First-principles data

Crystal; Symmetry; Case; Method; Result
GaNi₆Si; No. 123; -; PET-OMat-S (machine-learned potential); ΔEf -0.37 eV atom⁻¹
AtHfN; No. 59; -; rVV10; calculated energy gap 1.14 eV
Al₂Mg₂S₂Se₃; No. 164; -; HSE06+D3; "cell parameter a 3.803 angstrom; cell length c 15.79 angstrom; crystallographic density Dx 3.389 g/cm^3; mean nearest-neighbor separation 2.371 angstrom"
BeS₂Zn; No. 115; -3% biaxial strain in the (001) plane; PBEsol on HSE06 bands + SOC; "directionally averaged electron mobility at room temperature 163.3 cm² V⁻¹ s⁻¹; average electron mobility in the strained plane at room temperature 131.1 cm² V⁻¹ s⁻¹; electron mobility μe normal to the strain plane at room temperature 227.6 cm² V⁻¹ s⁻¹; orientation-averaged mobility of holes at room temperature 87.18 cm² V⁻¹ s⁻¹; average μh in the strain plane at room temperature 85.43 cm² V⁻¹ s⁻¹; μp normal to the strained plane at room temperature 90.69 cm² V⁻¹ s⁻¹"